Computed values

* Cd6SeS3Te2 [No. 5], +2.4% shear strain between [100] and [010]: Stillinger-Weber (force field) (remark: without LO-TO splitting) top zone-centre optical mode 366 cm-1
* BeZnS2 [No. 160], +1.6% biaxial strain in the (0001) plane: DD-RSH-CAM theoretical minimum direct band gap 5.034 eV